1. F interstitial in amorphous In-Ga-O (In:Ga = 1:1): HSE06 (relaxed in HSE06) (remark: a learned potential made the glass; not checked against measurements; a lower hop is often missed; one hop doesn't show how mobile it is) spread (standard deviation) across sites of the lowest one-hop diffusion barrier of F, charge -1 0.26 eV
2. interstitial O in amorphous Ga-Zn oxide (Ga:Zn = 2:1): DD-PBE0 (remark: a learned potential made the glass; not checked against measurements; a lower hop is often missed) standard deviation over sites of the lowest single-hop barrier (charge -2, the spare oxide ion moves on) 0.40 eV